{"formula": "zinc silicon nitride (ZnSiN2)", "sg": "P-6m2", "xc": "PBE+D2", "DOS near E_F (about ±0.2 eV) [states/eV per atom]": 0.273, "mean Fermi velocity ⟨v_F⟩ [10⁵ m/s]": 5.090}
{"formula": "Na2TiMoO6", "sg": "R3", "xc": "LDA (VWN)", "calculated minimum direct band gap [eV]": 1.961}
{"formula": "CdSnSe2", "sg": "P4mm", "xc": "rev-vdW-DF2", "formation enthalpy [eV atom⁻¹]": -0.25}
{"formula": "Ba2Bi2O5", "sg": "P2_1/c", "xc": "DFT (PBEsol)", "volume [Å³ per atom]": 18.6}
{"formula": "GST124 (GeSb2Te4)", "sg": "R-3m", "case": "under biaxial strain of -2.4% in the (0001) plane", "xc": "DFT (PBEsol)", "out-of-plane strain ε_⊥ for the (0001) orientation [%]": 3.216}
{"formula": "ordered PtGe0.125Si0.875", "sg": "Pm", "xc": "vdW-DF-cx", "DOS near E_F (about ±0.4 eV) [states/eV per atom]": 0.252}
{"formula": "ordered InP0.375As0.625", "sg": "Pm", "case": "under biaxial strain of -1% in the (001) plane", "xc": "r2SCAN meta-GGA", "volume [Å³ per atom]": 27.0}
{"formula": "Al3N2P", "sg": "P3m1", "xc": "PET-OMat-S (machine-learned potential)", "minimum optical phonon frequency ω_min at the Γ point (imaginary modes negative) [cm-1]": 59.03}